First-principles data

* 1,3-dimethylimidazol-2-ylidene adsorbed on amorphous SiO2 with 4.1 OH per nm², coverage 0.69 per nm², reacted: C5H9N2 (with H from the surface, unbound): HSE06-D3//r²SCAN+rVV10 (remark: the same calculation in r2SCAN+rVV10 missed its lab check; one small patch, and a learned potential made the glass; the surface is metastable, as it has a lower form; other products may be lower) reactive adsorption energy from the gas (negative if exothermic) -2.26 eV
* non-crystalline In–Ga–Zn oxide with [In]:[Ga]:[Zn] = 4:2:3, O atom (bonded to 2 In and 2 Ga; 2.81 Å from the defect) at an O vacancy (charge +2; the missing O was bonded to 2 In and 2 Ga; nearest metals Ga at 2.3 Å, In at 2.3 Å, Ga at 2.6 Å, In at 2.6 Å and In at 3.4 Å): LAK on r²SCAN geometries (remark: such values missed their lab check; a learned potential made the glass) quadrupole coupling C_Q of ¹⁷O 2.74 MHz
* β-Si3N4(0001) with 6.0 NH2 and 6.0 NH per nm², reaction N-HfCl(NH2)2* + NH3 → N-Hf(NH2)3* + HCl (co-reactant's ligand exchange; following N-H* + HfCl4 → N-HfCl3* + HCl and then N-HfCl3* + NH3 → N-HfCl2(NH2)* + HCl and then N-HfCl2(NH2)* + NH3 → N-HfCl(NH2)2* + HCl; the grafted Hf is bonded to one N and three NH2 of the surface), 1.50 nm² cell: r²SCAN+rVV10 (remark: this method missed its lab check on barriers) activation barrier (from the adsorbed state) 0.84 eV, transition-state energy (relative to the separated reactants) 0.35 eV, reverse barrier (from an intermediate) 0.86 eV, overall barrier (largest rise from any state to a later one, desorption included) 2.10 eV
* CsCl-type ruthenium aluminide, Be replacing Ru: r²SCAN (remark: not checked against measurements) relaxation volume -1.4 Å³, slope of the formation energy with tensile biaxial strain in the (001) plane 21 meV/%, slope of the formation energy with tensile strain under uniaxial stress along [100] 7 meV/%
* antipolar orthorhombic (Pbca) HfO2 with Al on 6.25% of the cation sites and compensating vacancies on 1.56% of the O sites, clamped to the polar phase's (001) plane at -2% biaxial strain, in its own lowest orientation, one quasi-random Hf30Al2O63 cell: LDA (remark: not checked against measurements) shortest edge of the pseudocubic cell 4.859 Å, middle edge of the pseudocubic cell 5.063 Å, longest edge of the pseudocubic cell 5.151 Å
* CH2F2 adsorbed on the hydroxylated α-Al2O3 (0001) surface (15.3 bridging OH nm⁻²), coverage 0.73 per nm², intact: rev-vdW-DF2//r²SCAN+rVV10 (remark: not checked against measurements) adsorption energy (negative if bound) -0.31 eV
* single Cu adatom at an A step (with a square microfacet) of fcc Co(111): transition-state theory on r²SCAN+rVV10 with RPBE's prefactor (remark: this method missed its lab check on barriers) rate per path of hopping along the step's foot (25 °C) 7.2e+06 s⁻¹, rate per path of hopping along the step's foot (100 °C) 1e+08 s⁻¹, rate per path of hopping along the step's foot (250 °C) 2e+09 s⁻¹, rate per path of hopping along the step's foot (400 °C) 1.1e+10 s⁻¹
* O at the (11-24)[1-100] symmetric tilt grain boundary in hcp Ru, interstitial, 3.1 solute atoms per nm²: r²SCAN shortest O-Ru distance 1.95 Å, Bader charge of the O solute -0.98 e, expansion normal to the boundary, relative to the clean one 0.15 Å
* the gas-phase reaction HfCl3(OSiH3) → HfCl2(OSiH3) + Cl: r²SCAN-D4//PBE0-D3(BJ) (remark: not checked against measurements) bond dissociation enthalpy at 298 K 509.6 kJ/mol
* chd ligand (1,3-cyclohexadiene) bound to the W(110) surface, chd: 1,3-cyclohexadiene: RPBE//rev-vdW-DF2 (remark: the same calculation in rev-vdW-DF2 missed its lab check on binding energies) harmonic free energy of adsorption at 10 Pa (200 °C) 0.18 eV, harmonic free energy of adsorption at 10 Pa (300 °C) 0.47 eV, harmonic free energy of adsorption at 10 Pa (400 °C) 0.76 eV
* amorphous Ta2O5 with 4.7 OH/nm², reaction O-H* + MoOF4 → O-MoOF3* + HF, 1.27 nm² cell: r²SCAN+rVV10 (remark: not checked against measurements; one patch of a glass that a learned potential made; the slab has a lower form) reaction energy (from the separated reactants to the adsorbed products) -1.88 eV, reaction energy (from the separated reactants to the separated products) -1.13 eV, desorption energy of the gaseous product 0.75 eV
* 4H-silicon carbide, Cu replacing C, 4H polytype, quasi-cubic (k) C site, neutral, 3 unpaired electrons, 1e20 defects/cm³: HSE06 (partly with r²SCAN force constants) + T-matrix and Boltzmann transport (remark: the same calculation in r2SCAN missed its lab check; leaves out scattering by the defect's spin or reorientation; from a small supercell, whose images affect the defect strongly) mean phonon-defect scattering rate from the force-constant change alone (2 THz) 0.23 ns⁻¹, mean phonon-defect scattering rate from the force-constant change alone (3 THz) 1.4 ns⁻¹, mean phonon-defect scattering rate from the force-constant change alone (4 THz) 7.1 ns⁻¹, mean phonon-defect scattering rate from the force-constant change alone (6 THz) 290 ns⁻¹, mean phonon-defect scattering rate from the force-constant change alone (8 THz) 110 ns⁻¹, mean phonon-defect scattering rate from the force-constant change alone (12 THz) 110 ns⁻¹